Calculated properties

Compound  Symmetry  System  Functional  Remark  Result
PbCdSn2Se4  P2/m, no. 10  point defect Cl_Se (next to 1 Cd, 2 Pb and 3 Sn), 1 in 16  r2SCAN+SOC  doubtful: it includes the strain energy of another functional's geometry  substitution energy -0.29 eV
ordered Sn0.2Ge0.2Si0.6  R-3m, no. 166  point defect Sb_Sn, 1 in 6  optPBE-vdW  doubtful: it includes the strain energy of another functional's geometry  substitution energy 0.63 eV
PtAu2  P-3m1, no. 164  (0001)-oriented surface, 14.1 Å film  DFT (PBEsol)  -  surface energy 1.08 J/m²
CaZnAs  C2/m, no. 12  (010)-oriented surface, 4.2 Å film  DFT (PBEsol)  -  ionization energy 3.12 eV